Crystal & Space group & System & Method & Remark & Result \\
\hline
AlRhRuTi & F-43m, cubic & Al-site Si, substitution level 1/8 & DFT (r2SCAN) & - & electronic DOS in a window of about ±0.4 eV centered on the Fermi energy 0.349 states/eV per atom \\
LaMn3Ge2 & P63/mmc & Cu substituting for Mn (7-fold site), 16.7% Cu & DFT-PBEsol & doubtful: the cells may differ in a second way, such as a distortion that only some of them made, so their differences needn't come from the stated change & electronic DOS in a window of about ±0.4 eV centered on the Fermi energy 0.743 states/eV per atom; spin polarization near the Fermi level 3.07 %; M$_{tot}$ per cell 5.11 μB; highest spin moment of any atom 2.745 μB \\
Bi$_{2}$YLa & R-3m, rhombohedral & Bi-site Si, substitution level 1/14 & r2SCAN+SOC & - & electronic DOS in a window of about ±0.4 eV centered on the Fermi energy 0.208 states/eV per atom \\
Ti$_{2}$HfC$_{2}$N & P3m1, trigonal & neutral antisite N on the C sublattice (next to 6 Ti), supercell of 54 atoms & vdW-DF2 & - & electronic DOS in a window of about ±0.4 eV centered on the Fermi energy 0.251 states/eV per atom \\
SnAs & I4mm & - & optB86b-vdW & - & electronic DOS in a window of about ±0.4 eV centered on the Fermi energy 0.311 states/eV per atom \\
rock-salt ZrN & Fm-3m & Re substituting for Zr, 1 in 16 & DFT (r2SCAN) & - & electronic DOS in a window of about ±0.4 eV centered on the Fermi energy 0.337 states/eV per atom \\
In$_{2}$AgMnS$_{4}$ & I-42m, tetragonal & - & vdW-DF2 & - & electronic DOS in a window of about ±0.4 eV centered on the Fermi energy 0.300 states/eV per atom; spin polarization near the Fermi level -59.58 %; highest spin moment of any atom 4.046 μB \\
VTaHfSi$_{6}$ & P2, monoclinic & Ta-site Nb, substitution level 1/4 & hybrid DFT (HSE06) & - & electronic DOS in a window of about ±0.4 eV centered on the Fermi energy 0.220 states/eV per atom \\